Calculated properties

With ωB97M-V/SMD//B3LYP-D4 with 12 explicit outer waters and a learned potential's vibrations, we obtain for the aqueous conversion of [Fe(C5H7O2)(OH)(H2O)3] (octahedral, quintet, ligand bound by 2 carbonyl O) to [Fe(C5H7O2)(OH)(H2O)2] (trigonal bipyramidal, quintet, ligand bound by 2 carbonyl O) (balanced by liquid water; ligand, in any protonation state: acetylacetonate) (remark: not checked against measurements; unsure by about 10 kJ/mol) a ΔG°(25 °C) of 12.0 kJ mol⁻¹.
With PBE0-D3(BJ)/SMD//B3LYP-D4 with no outer waters, we obtain for the aqueous conversion of [Ga(C2H3O2)3(H2O)3] (octahedral, singlet, ligand bound by 3 carboxyl O) to [Ga(C2H3O2)3(H2O)] (octahedral, singlet, ligand bound by 5 carboxyl O) (balanced by liquid water; ligand, in any protonation state: acetate) (remark: not checked against measurements) a ΔG°(25 °C) of 3.5 kJ mol⁻¹.